Calculated properties

At the DFT-r2SCAN level, HfTiS4 in P2_1, No. 4 shows a theoretical bandgap energy of 0.60 eV.

According to DFT-PBEsol, a neutral Ni-site vacancy (V_Ni) in orthorhombic MnNiGe in Pnma, No. 62 (24-site supercell) has a density of states within about 0.4 eV of the Fermi energy of 0.545 states/eV per atom, a spin polarization around the Fermi energy of -40.36 %, a total magnetic moment per cell of 22.79 μ_B and a largest single-site spin moment (m_max) of 3.147 μ_B.

At the DFT-r2SCAN level, Pt6GaAl in P4/mmm, No. 123 shows an a-axis length of 3.901 angstrom, a lattice parameter c of 7.804 angstrom, a ρ of 17.72 g/cc, a mean NN distance of 2.745 angstrom and an average distance between Ga and its 12 nearest neighbours of 2.771 angstrom.

According to SevenNet-0 (machine-learned potential), In2Ga2N3As in P3m1 has a single-crystal elastic constant C44 of 24.81 GPa, a VRH Poisson's ratio of 0.343, a longitudinal wave velocity of the polycrystalline aggregate of 4.373 km/s, a transverse wave speed cT in a polycrystalline solid of 2.138 km/s and a θD^el of 279.2 K.

At the DFT-HSE06 level, a sheet of MoVSeTe3 in C2/m (2 layers) shows a theoretical bandgap energy of 0.00 eV.

At the rVV10 level, a neutral W-site vacancy (V_W) in WTiMo2Te8 in P-6m2, No. 187 (vs. pure elements, 48 atoms/cell) shows a defect formation enthalpy ΔHf of 1.95 eV.

According to r2SCAN+SOC, the (100) surface of YRh2Zn4 in P42/mnm (7.4 Å film) has a theoretical bandgap energy of 0.00 eV.

At the DFT-PBEsol level, the (110) surface of rock-salt SnAs in Fm-3m (16.2 Å film) shows a specific surface energy of 0.63 J/m².

At the HSE03 level, an atomically thin sheet of Sn4SSe7 in Cm, No. 8 (2-layer slab) (remark: doubtful) shows a CBM effective mass of 0.31 m0.

At the DFT-PBEsol level, a neutral Ni-site vacancy (V_Ni) in NbNi2 in I4/mmm, No. 139 (in the nickel-rich limit, using a cell of 27 atoms) shows a defect formation enthalpy ΔHf of 1.92 eV.

According to DFT (LDA), Ga on the Zn site (Ga_Zn) (6-fold site) in MgZn3Sn2O8 in Imm2, No. 44 (1 of 6 replaced) has a theoretical largest energy gap near the Fermi level of 0.781 eV and a theoretical gap between the highest occupied and lowest unoccupied levels of 0.000 eV.

According to MACE-MPA-0 (machine-learned potential), Au2Ag3 in Immm, No. 71 (remark: without LO-TO splitting) has a highest Γ-point phonon frequency of 134 cm^-1.

According to DFT-PBEsol, TaNb9C5 in P3m1, No. 156 has a density of states within about 0.4 eV of the Fermi energy of 0.488 states/eV per atom.

According to DFT-HSE06, TaW3Mo8 in Immm, No. 71 has a theoretical bandgap energy of 0.00 eV.

According to DFT-PBEsol, a (100) film of FeNi4 (about 7 Å thick ({211} on the underlying cubic axes), with Pd for the outermost Ni) has a density of states within about 0.2 eV of the Fermi energy of 1.314 states/eV per atom, a spin polarization around the Fermi energy of -64.58 % and a largest single-site spin moment (m_max) of 2.758 μ_B.

At the HSEsol+SOC level, SrTa2O6(11-20) in P-31m, No. 162 (film thickness 10.6 Å) shows an E_vac − E_VBM of 8.72 eV.